Calculated properties

At the B2GP-PLYP-D3(BJ)//ωB97X-D3(BJ) level, MgF2⁺ + MgF2⁻ pair formation from an isolated [MgF2]2 molecule under electron impact (remark: not checked against measurements) shows a 0 K thermochemical threshold energy of 14.75 eV. According to CCSD(T)//ωB97X-D3(BJ), the gas-phase ion-pair formation e⁻ + GaMeCl2 → GaCl2⁻ + CH3⁺ + e⁻ (remark: not checked against measurements) has a 0 K thermochemical threshold energy of 9.97 eV. According to PBE0-D3(BJ)//ωB97X-D3(BJ), the gas-phase dissociative electron attachment e⁻ + SiHMeCl2 → SiHMeCl + Cl⁻ (remark: not checked against measurements) has a 0 K thermochemical threshold energy of 1.21 eV. At the ωB97M-V//ωB97X-D3(BJ) level, the electron-induced loss of a singly charged sulfur cation from gas-phase TeS2 leaving neutral TeS and 2 free electrons (remark: not checked against measurements) shows a 0 K thermochemical threshold energy of 12.82 eV. According to CCSD(T)//ωB97X-D3(BJ), the gas-phase ion-pair formation e⁻ + Sn(vinyl) → Sn⁺ + C2H3⁻ + e⁻ (remark: not checked against measurements) has a 0 K thermochemical threshold energy of 9.10 eV. According to r2SCAN-D4//ωB97X-D3(BJ), the gas-phase dissociative electron attachment e⁻ + PH2(SiH3) → PH(SiH3) + H⁻ (remark: not checked against measurements) has a 0 K thermochemical threshold energy of 2.65 eV. At the PBE0-D3(BJ)//ωB97X-D3(BJ) level, dissociative electron ionisation of isolated SnI3 to SnI2⁺ + I + 2e⁻ (cation rearranged) (remark: not checked against measurements) shows a 0 K thermochemical threshold energy of 9.78 eV. At the B2GP-PLYP-D3(BJ)//ωB97X-D3(BJ) level, the gas-phase dissociative ionization e⁻ + Cu(vtms) → Cu⁺ + SiMe3(vinyl) + 2 e⁻ (vtms: vinyltrimethylsilane) (remark: not checked against measurements) shows a 0 K thermochemical threshold energy of 8.24 eV. According to ωB97M-V//ωB97X-D3(BJ), electron-impact ion-pair formation of W⁺ and H⁻ from gas-phase WH (remark: not checked against measurements; includes a large, rough spin-orbit shift) has a 0 K thermochemical threshold energy of 9.68 eV. According to CCSD(T)//ωB97X-D3(BJ), the gas-phase dissociative ionization e⁻ + BEt → B⁺ + C2H5 + 2 e⁻ (remark: not checked against measurements) has a 0 K thermochemical threshold energy of 11.93 eV. According to B2GP-PLYP-D3(BJ)//ωB97X-D3(BJ), the gas-phase dissociative ionization e⁻ + Ta(O)H2 → TaH2⁺ + O + 2 e⁻ (remark: not checked against measurements) has a 0 K thermochemical threshold energy of 16.02 eV. According to B2GP-PLYP-D3(BJ)//ωB97X-D3(BJ), the gas-phase dissociative electron attachment e⁻ + NbCl4(SMe) → NbCl3(SMe)⁻ + Cl (remark: not checked against measurements) has a 0 K thermochemical threshold energy of 1.06 eV. At the ωB97M-V//ωB97X-D3(BJ) level, the electron-impact fragmentation of SnClBr2 gas into the cation SnClBr⁺ and the atomic anion Br⁻ (remark: not checked against measurements) shows a 0 K thermochemical threshold energy of 7.79 eV. At the PBE0-D3(BJ)//ωB97X-D3(BJ) level, the gas-phase dissociative electron attachment e⁻ + PhCF3 → C7H4F3 (SMILES FC(F)(F)c1[c]cccc1) + H⁻ (parent molecule: trifluoromethylbenzene) (remark: not checked against measurements) shows a 0 K thermochemical threshold energy of 4.13 eV. According to CCSD(T)//ωB97X-D3(BJ), CF2C⁻ formation from gas-phase CF2=CH by electron attachment with loss of a neutral hydrogen atom (parent molecule: 2,2-difluorovinyl radical) (remark: not checked against measurements) has a 0 K thermochemical threshold energy of 2.06 eV. At the r2SCAN-D4//ωB97X-D3(BJ) level, the gas-phase dissociative electron attachment e⁻ + MgCl(NMe2) → MgCl⁻ + NMe2 (remark: not checked against measurements) shows a 0 K thermochemical threshold energy of 1.16 eV. At the B2GP-PLYP-D3(BJ)//ωB97X-D3(BJ) level, the gas-phase dissociative electron attachment e⁻ + Ni(CO)(PMe3) → Ni(PMe3)⁻ (as loosely held pieces) + CO (remark: not checked against measurements; the double hybrid and the other functionals disagree) shows a 0 K thermochemical threshold energy of 3.72 eV. According to PBE0-D3(BJ)//ωB97X-D3(BJ), the production of NCO⁻ plus MgCl by dissociative attachment of a free electron to vapor-phase MgCl(NCO) (remark: not checked against measurements) has a 0 K thermochemical threshold energy of 1.16 eV. At the CCSD(T)//ωB97X-D3(BJ) level, the gas-phase dissociative electron attachment e⁻ + NbO(OMe)2 → NbO(OMe)⁻ + OCH3 (remark: not checked against measurements; some of this molecule's thresholds have a large triples correction; a ground state's spin is unsure) shows a 0 K thermochemical threshold energy of 3.95 eV. According to r2SCAN-D4//ωB97X-D3(BJ), the gas-phase dissociative ionization e⁻ + Rh(C2H4)2 → Rh(C2H4) + C2H4⁺ + 2 e⁻ (remark: not checked against measurements) has a 0 K thermochemical threshold energy of 11.82 eV. At the CCSD(T)//ωB97X-D3(BJ) level, the gas-phase dissociative electron attachment e⁻ + MoO2Cl(NH2) → MoO2Cl⁻ + NH2 (remark: not checked against measurements; some of this molecule's thresholds have a large triples correction; a ground state's spin is unsure) shows a 0 K thermochemical threshold energy of 1.52 eV. At the PBE0-D3(BJ)//ωB97X-D3(BJ) level, the gas-phase DEA reaction GeFBr + e⁻ → GeBr⁻ + F (remark: not checked against measurements) shows a 0 K thermochemical threshold energy of 3.83 eV. At the PBE0-D3(BJ)//ωB97X-D3(BJ) level, the gas-phase ion-pair formation e⁻ + SnMe3(SMe) → SnMe3⁺ + SMe⁻ + e⁻ (remark: not checked against measurements) shows a 0 K thermochemical threshold energy of 7.63 eV. According to B2GP-PLYP-D3(BJ)//ωB97X-D3(BJ), the gas-phase dissociative ionization e⁻ + NC4H8 → C4H7N (SMILES C1=NCCC1) + H⁺ + 2 e⁻ (parent molecule: the neutral radical of the pyrrolidino ligand) (remark: not checked against measurements) has a 0 K thermochemical threshold energy of 14.78 eV.